{"compound": "2H-MoS2", "space_group": "P63/mmc", "system": "at 2 GPa", "method": "PET-OMat-S (machine-learned potential)", "remark": "doubtful: it includes the strain energy of another functional's geometry", "ΔH relative to the 1T polytype [meV/atom]": -275.1}